cubic gallium monophosphide (GaP) (F-43m), [111] tensile deformation with full transverse and shear relaxation by DFT-r2SCAN => min. phonon freq. (15% tensile strain, small-supercell q-points, excl. Γ acoustic modes, imaginary if < 0) 2.40 THz
clean vicinal Si(001)-2×1 with rebonded SB steps, reaction AsH3(g) → AsH2* + H* (dissociative adsorption) at the two atoms of the upper terrace's last dimer (bare Si and bare Si), 4.73 nm² simulation cell by r2SCAN+rVV10 (remark: the steps were kept buckled, though a level form with spins is lower in some methods) => R(As-Si) in the transition-state geometry, new bond 2.42 Å, R(H-Si) in the transition-state geometry, new bond 2.16 Å, TS bond length of the As–H bond that is cleaved 1.63 Å, lower bound on the TS imaginary frequency 853 cm-1
tetragonal Al3 Ru2 (I4/mmm), aluminum atoms randomly occupying ruthenium lattice sites, 30% of Ru sites, equivalent to 12.0 per 100 total lattice sites by DFT-PBEsol => root mean square deviation (RMSD) of atomic positions from the lattice sites 0.20 Å, largest principal strain against the perfect crystal at equal volume (in any cell, uncertain by up to 2 points) 2.0 %
dissociation of adsorbed CH2C(O)CHC(CH)O into adsorbed CH2C(O)CHC(C)O and H on Mo(111) by rev-vdW-DF2 (remark: not checked against measurements) => ΔE_rxn (species adsorbed separately) -0.79 eV
gas-phase dissociation ZnMe(vinyl)⁺ → ZnMe⁺ + C2H3 by ωB97M-V//ωB97X-D3(BJ) (remark: not checked against measurements) => D(0 K) 1.80 eV
amorphous GeS2, reaction S-S + HF → S-F + H-S of one molecule with one S-S bond, at one 2.06 Å bond picked for a low transition state, with the attacked S bonded to 2 S, and the leaving S to 1 S and 1 Ge at an angle of 96° to the bond, with the molecule beside it, before it reacts by r2SCAN+rVV10 (remark: a learned potential made the glass) => Bader charge on the attacked S atom 0.04 e, atoms-in-molecules (AIM) net charge of the leaving sulfur -0.38 e, Bader charge of the molecule-derived F -0.79 e, transferred-H Bader charge 0.74 e
CaSi (Cmcm), 0.2 at.% excess Si by RPBE + dilute-defect thermodynamics (remark: the same calculation in r2SCAN missed its lab check on diffusion in compounds) => Ea^eff (V_Ca, a axis, 300 °C), formation + migration 1.40 eV, effective diffusion activation energy Ea at 300 °C, Ca self-interstitial mechanism, a direction, sum of formation and migration energies 5.37 eV
orthorhombic Ni1 O1 Zr3 (Cmcm), at the r2SCAN equilibrium geometry, lattice constants ordered a < c < b by DFT-HSE06 => average carrier speed at the Fermi level 4.45 ×10⁵ m/s
NiSi2/AlN/NiSi2 stack in short circuit ((0001)-oriented wurtzite film, Si-terminated (111) electrodes), 8-cation-layer film, CaF2-type NiSi2 strained to the film lattice, abrupt monodomain model by PBEsol with a finer k-mesh on r2SCAN+rVV10 geometries (remark: the same calculation in HSE06 missed its lab check; the electrode is strained by up to 5.8%; an electrode reconstructed) => n-type SBH (polarization away from the interface) 1.49 eV, electron barrier Φe at the interface with positive bound polarization charge 2.35 eV, φBp at the interface where P points from the electrode into the film 2.75 eV, hole Schottky barrier height with polarization pointing toward the interface 1.90 eV
wurtzite GaN (P63mc), B on Ga's site, charge 0, C3v symmetry by HSE06 at r2SCAN's lattice => average B–N bond length over 4 bonds to the defect B 1.667 Å
O vacancy near the interface of Hf0.5Zr0.5O2 on SiO2 on Si(001), 0.8 Å into the amorphous SiO2 from interface 3, the second interface of SiO2 with Hf0.5Zr0.5O2, at a site bonded to 1 Hf + 1 Si + 1 Zr by HISS (remark: one site in one model; shallow levels aren't counted; the defect moves or rebonds away from this site) => most stable defect charge state with the Fermi energy at the top of the silicon valence band 2 e, q at EF = E_CBM of Si 0.00 e
gas-phase reaction BHCl2 → BCl2 + H by a collision-limit estimate on PBE0-D3(BJ) with Lindemann falloff (remark: not checked against measurements) => decadic logarithm of the maximum rate coefficient in s⁻¹ at 300 °C in 100 Pa of N2 -25.6
gas-phase dissociative ionization e⁻ + HfBr(NMe2) → HfBr + NMe2⁺ + 2 e⁻ by B2GP-PLYP-D3(BJ)//ωB97X-D3(BJ) (remark: not checked against measurements; the spin-orbit correction may lower a closed shell slightly too much; spin-contaminated; a ground state's spin is unsure; the ion is taken intact, though it has a lower isomer) => thermodynamic threshold (T = 0 K) 13.08 eV
cubic elemental rhodium (Rh) (Fm-3m), Y_Rh at the 60° 1/2⟨110⟩ dislocation, b = 1/2⟨110⟩, ξ ∥ ⟨110⟩, (111) glide plane, defect repeated periodically every 8.0 Å along the line by DFT-PBEsol (remark: the same calculation in r2SCAN missed its lab check in other metals) => defect–dislocation binding energy, positive for attraction 1.22 eV
gas-phase reaction Ru(cyclo[CHCHCHCHN])(EtCp) + Si(NH2)4 → Ru(EtCp)(NH2) + Si(NH2)3(cyclo[NCHCHCHCH]), second reactant: a molecular model of an amino group; surface modeled: silicon nitride by ωB97M-V//ωB97X-D3(BJ) (remark: not checked against measurements) => enthalpy of reaction at 298 K 196.5 kJ/mol, ΔG_rxn (100 °C, 1 bar) 182.9 kJ/mol, ΔG_rxn (200 °C, 1 bar) 179.7 kJ/mol, ΔG_rxn (300 °C, 1 bar) 176.6 kJ/mol, ΔG_rxn (400 °C, 1 bar) 173.6 kJ/mol
e + GeFI → F + GeI+ + 2e (dissociative ionization, gas phase) by B2GP-PLYP-D3(BJ)//ωB97X-D3(BJ) (remark: not checked against measurements) => thermodynamic threshold (T = 0 K) 12.39 eV
the gas-phase dissociative ionization e⁻ + Mo(CO)2(PMe3) → Mo(CO)2⁺ + PMe3 + 2 e⁻ by B2GP-PLYP-D3(BJ)//ωB97X-D3(BJ) (remark: not checked against measurements) => thermodynamic threshold (T = 0 K) 9.95 eV
bare TiN(100), O atom (in C5H2F5O2; bonded to C, and to Ti of the surface; accepting an H bond from O) of reacted hexafluoroacetylacetone (enol) (split into C5H2F5O2 (on Ti) and F (on Ti)), coverage 0.86 per nm² by RPBE ΔSCF on r2SCAN+rVV10 geometries (remark: its lab check passed, but had no case like this; other products may be lower) => Fermi-referenced O 1s XPS binding energy calibrated to a single measured peak 531.90 eV
an isolated pair of neutral He and Ar atoms, lowest electronic state found, positive if the Ar end is positive by scalar-relativistic r2SCAN => dipole at 2 Å internuclear separation -0.17 D, dipole at 2.2 Å internuclear separation -0.11 D, dipole at 2.4 Å internuclear separation -0.07 D, dipole at 2.6 Å internuclear separation -0.04 D, dipole at 2.8 Å internuclear separation -0.03 D
gas-phase dissociative electron attachment e⁻ + MoCl5(NHMe2) → MoCl4(NHMe2)⁻ + Cl by B2GP-PLYP-D3(BJ)//ωB97X-D3(BJ) (remark: not checked against measurements) => thermodynamic threshold (T = 0 K) -0.61 eV
Ni(111) slab with an AlCl adsorbate layer, periodic surface cell of 0.85 square nanometres by rev-vdW-DF2 (remark: not checked against measurements; a forced packing, past saturation) => adsorption energy per adsorbate averaged over the adlayer, 11.8 per square nanometre, negative if bound -2.32 eV
methylated amorphous SiO2 as a model for SiOCH, with 2.8 Si–CH3 nm⁻² and 1.4 OH nm⁻², hexanethiol adsorbed, A = 1.45 nm², P = 10 Pa by transition-state theory on optB88-vdW//r2SCAN+rVV10 (remark: not checked against measurements; one patch of a glass that a learned potential made; the slab may have a lower form) => log10(θ) at adsorption-desorption equilibrium for the intact molecule, 250 °C, reactions ignored -3.7
gaseous MnBr(CO)2, name: bromodicarbonylmanganese by ωB97M-V without VV10//ωB97X-D3(BJ) (remark: not checked against measurements) => orientationally averaged static electronic polarizability 14.0 Å^3
gaseous ZrCl4(SMe2), name: tetrachloro(dimethyl sulfide)zirconium by ωB97M-V without VV10//ωB97X-D3(BJ) => μ 5.43 D